formula  case  theory  remark  N 1s core-level binding energy referenced to EF and calibrated against one experimental peak [eV]  N 1s core-level shift relative to the mean binding energy inside the electrode [eV]
amorphous Al2O3 between TiN(001) electrodes with 5.2 more O per nm²  N atom (bonded to 5 Ti at 2.09 to 2.26 Å and 1 Al at 2.11 Å; in the electrode's outer plane) in a stack  r2SCAN ΔSCF  atoms' shifts narrowly missed their lab check; one small model of the interface; the stack has a lower, rebuilt form  396.58  -0.71